{"compound": "tetragonal ZrCuSi2", "space_group": "P4/nmm, #129", "method": "r2SCAN+rVV10", "density of electronic states g(E) within roughly 0.2 eV on either side of the Fermi level [states/eV per atom]": 0.388}
{"compound": "D022 TaNi3", "method": "r2SCAN+SOC", "density of electronic states g(E) within roughly 0.2 eV on either side of the Fermi level [states/eV per atom]": 0.369, "Fermi-surface average of vF [10⁵ m/s]": 4.450}
{"compound": "trigonal TaHf2S2Se4", "space_group": "P3m1, #156", "method": "rVV10", "density of electronic states g(E) within roughly 0.2 eV on either side of the Fermi level [states/eV per atom]": 0.332, "arithmetic mean of the Voigt and Reuss shear moduli [GPa]": 24.91, "Hill Young's modulus EH [GPa]": 61.57, "second-order elastic constant C11 [GPa]": 120.8, "second-order elastic constant C12 [GPa]": 26.91, "second-order elastic constant C13 [GPa]": 12.27}
{"compound": "orthorhombic LaScPt2", "space_group": "Amm2, #38", "method": "HISS", "density of electronic states g(E) within roughly 0.2 eV on either side of the Fermi level [states/eV per atom]": 0.458, "Fermi-surface average of vF [10⁵ m/s]": 4.974}